Within rVV10, Co2Ni2Pd3Pt (#38) is found to have an average DOS within approximately ±0.4 eV of the Fermi level of 1.301 states/eV per atom, a degree of spin polarisation around EF of -59.11 % and a maximum local spin moment of 1.898 Bohr magnetons. Ag2CdSn (#11) was studied in PET-MAD-S 1.6 (machine-learned potential), where its polycrystalline shear modulus in the Voigt-Reuss-Hill approximation equals 15.97 GPa and its VRH-averaged elastic modulus E equals 44.54 GPa. Within HSE06@PBE, the (0 0 1) GeO4Si surface (#4) (7.1-Å-thick slab) is found to have a theoretical smallest valence-to-conduction band gap at the same k-point of 4.786 eV. the (0 1 0) As4Ga5Sb surface (#8) (8.2-Å-thick slab) was studied in PBEsol, where its average distance from each atom to its closest neighbor equals 2.457 angstrom, its film thickness (nucleus to nucleus) equals 6.984 angstrom and its shortest interatomic distance equals 2.421 angstrom. Within PBEsol, the (1 0 0) MoO4Si surface (#65) (9.5-Å-thick slab) is found to have a workfunction of 5.95 eV. In the lab, LiNbO3 (R3c) shows an electron affinity of 1.5 eV. The (001) surface of LiNbO3 (C2/c) (9.8 Å film) was studied in WC, where its E_vac − E_CBM equals 3.12 eV. Within revPBE, Al2CoNi (#123) is found to have an average DOS within approximately ±0.4 eV of the Fermi level of 0.555 states/eV per atom. Within PBE, the (010) surface of Na2MnCl4 (Pbam) (18.1 Å film) is found to have a maximum local spin moment of 4.465 Bohr magnetons. the (0001) hexagonal close-packed Ru surface (10.7-Å-thick slab) was studied in PBE, where its average DOS within approximately ±0.2 eV of the Fermi level equals 1.212 states/eV per atom. Within PBE, Al3GaIn2N6 (#8) is found to have a directionally averaged hole effective mass (harmonic mean) of 0.581 m₀ and a ΔE_mix vs. Cm InAl2N3 and Cm InGa2N3 of 1.097 meV/atom. Within r2SCAN, the (1 1 0) NaCl-type STh surface (8.0-Å-thick slab) (remark: doubtful) is found to have an average DOS within approximately ±0.2 eV of the Fermi level of 1.142 states/eV per atom. the (11-20) CoCu surface (#187) (7.5-Å-thick slab) was studied in vdW-DF-cx, where its magnetic moment equals 0.84 μB/atom.